{"compound": "AlAs2Ga2P", "space_group": "No. 8", "method": "HSE", "remark": "doubtful: it includes the strain energy of another functional's geometry", "formation energy from the elements [eV/atom]": -0.53}
{"compound": "Al7Ru", "space_group": "No. 65", "method": "PET-MAD-S 1.6 (machine-learned potential)", "formation energy from the elements [eV/atom]": -0.21}